formula  system  method  remark  transition level above valence band of In0.5Ga0.5As (0/-1) [eV]  transition level below conduction band of In0.5Ga0.5As (0/-1) [eV]  transition level above valence band of amorphous Al2O3 (0/-1) [eV]  transition level below conduction band of amorphous Al2O3 (0/-1) [eV]
As dangling-bond centre with one As, one Ga and one In neighbour near the interface of Al₂O₃ and As-terminated In₀.₅Ga₀.₅As(001)  In₀.₅Ga₀.₅As side of interface 2 with Al₂O₃ (lower In₀.₅Ga₀.₅As(001) face, As-terminated), distance 1.3 Å  HSE06  one site in one model; one charge is only metastable; this method failed its lab check on Si and SiC  -0.17  0.69  3.41  2.03